First-principles data

non-crystalline SiO2 with 4.1 surface OH per nm², reaction O-H* + BCl3 → O-BCl2* + HCl (first ligand exchange), 1.45 nm² supercell by ωB97M-V//r2SCAN+rVV10 with a CCSD(T) cluster correction (remark: not checked against measurements; one patch of a glass that a learned potential made) => binding energy before reaction (negative if bound) -0.77 eV, reaction energy ΔE, separated reactants → separated products -0.55 eV, reaction energy from separated reactants to adsorbed products, before desorption -0.86 eV, desorption energy of the volatile product 0.31 eV
Si(100)-(2×1), with one Cl on each dimer atom, etch step (*Ge)(*Si)(*SiCl)SiCl + HCl(g) → (*Si)(*SiCl)SiCl2 + *GeH (HCl breaking the Si-Ge back bond; Ge in place of one of the site's Si neighbours), 1.18 nm² cell by HSE06-D3(BJ)//r2SCAN+rVV10 (remark: not checked against measurements) => binding energy of the reactant to the surface (negative if bound) -0.16 eV, energy of reaction (infinitely separated reactants to product) 0.36 eV
Si0.5Ge0.5(100)-(2×1), with one F on each dimer atom, etch step (*Ge)(*Si)SiF2 + HF(g) → (*Ge)SiF3 + *SiH (HF breaking the Si-Si back bond; once the site has reacted with 1 F2), at the Si that starts bonded to F at 1.59, F at 1.59, Si at 2.34 and Ge at 2.38 Å, whose 2.34 Å bond breaks, 1.22 nm² cell by RPBE//r2SCAN+rVV10 (remark: not checked against measurements; one random arrangement of the alloy) => binding energy of the reactant to the surface (negative if bound) 0.02 eV, energy of reaction (infinitely separated reactants to product) -0.77 eV
otherwise H-covered 4H-SiC(0001) with bilayer steps, reaction B(CH3)3(g) → B(CH3)2* + CH3* (dissociative adsorption) at two neighbouring atoms of a step's edge (bare C and bare C), 2.62 nm² cell by RPBE//r2SCAN+rVV10 (remark: not checked against measurements) => binding energy before reaction (negative if bound) 0.20 eV, E_rxn (product vs. separated reactants) -1.17 eV